Calculated properties

With vdW-DF2, we obtain for MeSO3H adsorbed on Mo(110), with half a layer of O in threefold hollows (2×1) (coverage 0.89 per nm², intact) (remark: at best metastable, as a reacted form is lower in r2SCAN+rVV10) a shortest bond from adsorbate O to surface Mo of 2.38 Å.
Calculations on OH on clean β-Mo2N(001) (coverage 0.69 per nm², intact) with r2SCAN+rVV10 (remark: the surface is metastable, as it has a lower form) yield a shortest bond from adsorbate O to surface Mo of 1.95 Å and a largest change in O-H bond length on adsorption of -0.010 Å.